DFT results

r²SCAN gives Pd8Ag9Ga15 (space group C2/m) (no spin) a ρ of 9.02 g/cc, an E_coh per atom of 3.48 eV per atom and a total density of states (TDOS) at E_F of 0.247 per eV per atom.

r²SCAN gives Cu5ScO4 (space group Pc) a formation energy per atom of -1.3 eV per atom.

r²SCAN gives BaGa2TiO6 (space group R3m) (non-spin-polarized) a formation energy per atom of -2.7 eV per atom.

r2SCAN+rVV10 predicts that PtSnS2 (space group P21/c) has a calculated E_g of 0.5 eV.

r2SCAN+rVV10 predicts that MnSc2HfSe6 (space group P-1) has a highest magnetic moment on any atom of 4.32 μB, a volume magnetization μ_0M of 0.00 T and an energy of the lowest non-ferromagnetic order relative to the ferromagnetic state of -14 meV per magnetic atom.

r2SCAN+rVV10 gives CaAl2TaS6 (space group P-1) a calculated E_g of 0.1 eV.

r²SCAN predicts that the (20-25) surface of Mn3Ir4Ge (space group R-3m) has a surface energy γ of 2.0 J/m².

r²SCAN gives Ni2Be3B (space group P63/mmc) a mean atomic volume of 8 Å³ per atom.